## am-InGaZnO$_{4}$, O atom (neighbours Zn at 1.95 Å (which has 4 O), Ga at 1.95 Å (5 O), In at 2.15 Å (5 O), Zn at 2.22 Å (4 O); 2.44 Å from the defect) at interstitial H (charge 0; as H on metal; nearest metals Zn at 1.6 Å, In at 2.0 Å, Zn at 2.5 Å, Zn at 2.7 Å and Ga at 3.0 Å)
HSE06 on r2SCAN geometries results
remark: a learned potential made the glass; the structure isn't a minimum in HSE06; this form is never the stable one in HSE06
¹⁷O Fermi contact term: -32.8 MHz
¹⁷O hyperfine coupling A$_{xx}$ (smallest-magnitude principal value): -12.2 MHz
principal ¹⁷O HFCC (middle in magnitude): -12.5 MHz
principal ¹⁷O hyperfine coupling constant of largest magnitude: -73.8 MHz

## amorphous 1:3:2 indium-gallium-zinc oxide, O atom (neighbours Ga at 1.85 Å (which has 3 O), Ga at 1.87 Å (4 O), In at 2.13 Å (5 O); 3.13 Å from the defect) at an O vacancy holding one H (charge 0; as H on metal; the missing O was bonded to 2 Ga and 1 Zn; nearest metals Ga at 1.7 Å, Ga at 1.8 Å, Zn at 2.0 Å, Ga at 3.5 Å and Zn at 3.6 Å)
LAK on r2SCAN geometries results
remark: not checked against measurements; a learned potential made the glass; this form is never the stable one in HSE06
¹⁷O Fermi contact term: -57.3 MHz
¹⁷O hyperfine coupling A$_{xx}$ (smallest-magnitude principal value): -46.1 MHz
principal ¹⁷O HFCC (middle in magnitude): -46.4 MHz
principal ¹⁷O hyperfine coupling constant of largest magnitude: -79.3 MHz